A (100) slab of tetragonal CaRh2Ge2 (I4/mmm) (4.1 Å film) was studied in HSE, where its work function equals 4.29 eV. A (110) slab of orthorhombic FeCo4Pt5 (Pmmm) (8.6 Å film) was studied in GGA-PBEsol, where its work function equals 5.31 eV. Within GGA-PBEsol, a film, in (110) orientation, of CoV (about 10 Å thick, with Fe for the outermost Co) (remark: doubtful) is found to have a work function of 4.79 eV. Within LDA, a (100) slab of tetragonal VSiSb (P4/nmm) (8.8 Å film) is found to have a work function of 4.69 eV. Within r²SCAN+rVV10, a (100) slab of tetragonal LaNi4In6 (I-42m) (10.0 Å film) is found to have a work function of 4.28 eV. Within LDA, a film, in (0001) orientation, of MgAg3In3 (about 11 Å thick (on the ordered crystal's own axes)) is found to have a work function of 4.39 eV. Within TASK, a (010) slab of orthorhombic Y2PtSi (Amm2) (5.9 Å film) is found to have a work function of 3.28 eV. Within GGA-PBEsol, a (101) slab of tetragonal NbRu5Si4 (P4/mmm) (8.6 Å film) is found to have a work function of 4.32 eV. A (110) slab of tetragonal Ta3Ni2 (I4/mmm) (4.5 Å film) was studied in r²SCAN, where its work function equals 4.59 eV. Within HSE, a (100) slab of monoclinic HfSnSe2Te2 (C2/m) (12.4 Å film) is found to have a work function of 5.62 eV. Within LDA, a (110) slab of tetragonal MoRh2Zn (P4/mmm) (7.9 Å film) is found to have a work function of 5.00 eV. Within r²SCAN, a (100) slab of monoclinic Y2Al3Si2 (C2/m) (19.8 Å film) is found to have a work function of 3.68 eV. Within r²SCAN-L, a (100) slab of tetragonal Rh3BSn (I4/mcm) (11.4 Å film) is found to have a work function of 4.26 eV. Within GGA-PBEsol, a (100) slab of tetragonal CaAg2Zn2 (I4/mmm) (4.2 Å film) is found to have a work function of 3.80 eV. In experiments on Ag (fcc, Fm-3m), the work function is 4.3 eV. Within HSE, a (311) slab of Ag (4.9 Å film) is found to have a work function of 4.11 eV. A (11-20) slab of rhombohedral RhTeS2 (R-3m) (5.3 Å film) was studied in r²SCAN, where its work function equals 5.06 eV. A film, in (001) orientation, of CaInF6 (about 13 Å thick, with Cl for the outermost F) was studied in LDA, where its work function equals 8.38 eV. Within r²SCAN, a (11-20) slab of rhombohedral ZrTi2VN4 (R-3m) (6.0 Å film) is found to have a work function of 3.02 eV. Within r²SCAN+rVV10, a (11-20) slab of rhombohedral Y4PdCu2Zn (R-3m) (12.2 Å film) is found to have a work function of 3.42 eV. A film, in (10-10) orientation, of Be2Re (about 11 Å thick, with Ga for the outermost Be) was studied in MS-PBEl, where its work function equals 4.40 eV. A (100) slab of tetragonal BaZrIr (P4/nmm) (7.0 Å film) was studied in HSE, where its work function equals 2.73 eV. Within r²SCAN+rVV10+SOC, the (001) surface of Pd6Al5 (Immm) (6.4 Å film) is found to have a work function of 4.84 eV. A (110) slab of tetragonal Y3PdAg2 (P4/mmm) (7.5 Å film) was studied in r²SCAN, where its work function equals 3.26 eV. A (11-20) slab of rhombohedral Ca2LaAg2Ge2 (R-3m) (4.6 Å film) was studied in HSE, where its work function equals 3.05 eV.